Simulation summary

crystal & method & calculated minimum vertical band gap [eV] \\
\hline
zinc-blende SiGe & HSE & 2.178 \\